Formula	System	Method	d(Rh–C) at the transition state for the bond being cleaved [angstrom]	Absolute value of the transition-state imaginary frequency, frozen slab [cm-1]	net adsorbate charge at the transition state from Bader analysis [e]	ZPE correction to the forward barrier [eV]
the reaction Rh(acac)(cod)* → Rh(acac)* + cod* on Rh(111) precovered with 1.3 acac per nm²	1.57 nm² cell, acac: acetylacetonate, cod: 1,5-cyclooctadiene	rev-vdW-DF2	3.07	87	-0.31	-0.06